Calculated properties

1. TaSn2S2Se4 (C2/m): SG4 (remark: doubtful: it includes the strain energy of another functional's geometry) ΔE_f -0.50 eV per atom
2. Y6Te3Se2 (C2/m), P substituting for Se, 1 in 6: r2SCAN substitution energy 0.02 eV
3. Hf3ZrTaS10 (P3m1), Ti substituting for Hf (site 2 of 3), substituted fraction x = 1/9: rVV10 unit-cell edge length a 3.611 Å, c-axis length 29.26 Å, average distance from the dopant site to its 6 nearest neighbors 2.479 Å, ΔV/V (per-atom volumes) -0.888 %
4. TiMoSi (Pnma), (001) facet, d_slab = 8.0 Å: PBEsol surface energy per unit area 2.61 J/m²
5. SrCo2Al9 (P6/mmm), Zn substituting for Co, substituted fraction x = 1/4: PBEsol average DOS within approximately ±0.4 eV of the Fermi level 0.306 states/eV per atom
6. BaCaScTaO6 (F-43m): HSE06 theoretical density 6.183 g/cm³, mean nearest-neighbour distance 2.168 Å, unit-cell edge length a 8.125 Å, average nearest-neighbor distance around Ba (CN = 12) 2.873 Å, average nearest-neighbor distance around Ca (CN = 12) 2.873 Å
7. TiTaAlN (P-6m2), (11-20) facet, d_slab = 4.5 Å: PBEsol surface energy per unit area 2.45 J/m²
8. Cu2MoSe4 (I-42m), sheet, 3L: HSE12s EA 4.36 eV
9. InGa3Se2S2 (P-3m1), neutral Ga monovacancy (next to 1 In and 3 S), 48-atom cell, chemical potentials of the pure elements: r²SCAN+rVV10 (remark: doubtful: it includes the strain energy of another functional's geometry) E_f 2.69 eV
10. Ba12AlZn2 (I4/m): HSE12s average DOS within approximately ±0.4 eV of the Fermi level 1.072 states/eV per atom, mixing energy relative to Ba4Al and Ba4Zn in the I4/m structure -3.218 meV/atom
11. VAl4O7 (Cmcm), Ti substituting for V, 1 in 4: HSE06 calculated largest gap near E_F 1.298 eV, calculated E_gap (HOMO-LUMO) 1.298 eV, net μ_spin per cell 11 μB, max. atomic spin moment m_s 2.438 μB
12. YH2Cl (P6/mmm), (11-20) facet, d_slab = 11.4 Å: HSE06 ionization potential 5.35 eV
13. Al2SiTe (I-42d), (110) facet, d_slab = 14.7 Å: mBEEF (remark: doubtful: it includes the strain energy of another functional's geometry) surface energy per unit area 0.74 J/m²
14. CrZn6 (I4/mmm), In substituting for Zn (site 1 of 2), substituted fraction x = 1/24: vdW-DF-cx (remark: doubtful: it includes the strain energy of another functional's geometry) substitution energy 0.06 eV
15. zirconium monosulfide (ZrS) (P4/nmm), (100) facet, d_slab = 8.9 Å: MS1 average DOS within approximately ±0.2 eV of the Fermi level 0.609 states/eV per atom
16. Ga3B2As5 (Imm2): HISS calculated largest gap near E_F 1.545 eV, calculated E_gap (HOMO-LUMO) 1.545 eV
17. ZrTa5Mo6 (C2/m), neutral antisite Ta on the Mo sublattice (14-fold site), 24-atom supercell: BEEF-vdW average DOS within approximately ±0.4 eV of the Fermi level 0.951 states/eV per atom
18. Li3NbO4 (I-43m), K substituting for Li, 1 in 12: HISS calculated largest gap near E_F 6.748 eV, calculated E_gap (HOMO-LUMO) 6.748 eV
19. Hf5CoZn4 (P4/mmm): HSE06 (remark: doubtful: it includes the strain energy of another functional's geometry) ΔE_f -0.14 eV per atom
20. Co2PdNi2 (R-3m), (10-11) facet, d_slab = 8.8 Å: r2SCAN mean nearest-neighbour distance 2.425 Å, separation of the film's two opposite outermost atomic planes 7.847 Å, shortest interatomic distance d_min 2.370 Å
21. SrSi2-type barium disilicide, Cu substituting for Si, substituted fraction x = 1/32: r2SCAN unit-cell edge length a 6.732 Å, average distance from the dopant site to its 3 nearest neighbors 2.412 Å, ΔV/V (per-atom volumes) -0.228 %
22. BaCaLaN2 (P2/m): vdW-DF2 average DOS within approximately ±0.4 eV of the Fermi level 0.290 states/eV per atom, mixing energy relative to Ca2LaN2 and Ba2LaN2 in the R-3m structure 2.097 meV/atom
23. Hf5TiNi4Zn2 (I4/mmm): PBEsol mean atomic volume 15.7 A^3/atom
24. Ta4Al3 (P6/mmm), neutral N in an interstitial position, 28-atom supercell: r²SCAN+SOC average DOS within approximately ±0.4 eV of the Fermi level 0.615 states/eV per atom
25. RhAl2 (P-62m): HSE06 average DOS within approximately ±0.4 eV of the Fermi level 0.221 states/eV per atom
26. Hf2TiSe4Te2, neutral Te monovacancy (next to 1 Hf and 2 Ti) in a sheet, 27-atom cell, chemical potentials of the pure elements: optB88-vdW (remark: doubtful: it includes the strain energy of another functional's geometry) E_f 1.71 eV
27. Ni2Mo3O8 (P63mc): PBEsol+DMFT maximum long-time d-shell magnetic moment in the paramagnetic phase 1.906 μB, highest instantaneous on-site magnetic moment of the d electrons 1.938 μB
28. TaAlCo2Cu2 (Imm2): PET-OMat-S (machine-learned potential) mean atomic volume 12.7 A^3/atom
29. Ba3FeSn2O9 (P-3m1): PBEsol average DOS within approximately ±0.4 eV of the Fermi level 0.171 states/eV per atom, spin polarization near E_F 8.94 %, max. atomic spin moment m_s 3.164 μB
30. BaSrSi4 (P2/m): HSE06 (remark: doubtful: it includes the strain energy of another functional's geometry) mixing energy relative to BaSi2 and SrSi2 in the P-3m1 structure 3.296 meV/atom
31. RhBiSe (P213), Ru substituting for Rh, substituted fraction x = 1/8: HSE06 calculated largest gap near E_F 0.668 eV, calculated E_gap (HOMO-LUMO) 0.000 eV
32. NbMnAu2 (P4/mmm): r2SCAN average DOS within approximately ±0.4 eV of the Fermi level 0.574 states/eV per atom, max. atomic spin moment m_s 4.059 μB